First-principles data

HSE06 ΔSCF on r2SCAN+rVV10 geometries gives a C atom (in C12H34HfN4; bonded to 3 H and N; C-N 1.45 Å) of reacted Hf(NEtMe)4 (turned into C12H34HfN4 (with H2 from the slab, on O)) on (101) face of alpha-cristobalite SiO2 carrying 4.9 hydroxyls per square nanometre as single silanols (coverage 0.61 × 10¹⁴ cm⁻²) (remark: not checked against measurements; other products may be lower) a C 1s core-level shift (CLS) vs. C bonded to 3 H and N in gas-phase TEMAH, averaged over 4 such atoms of 1.33 eV.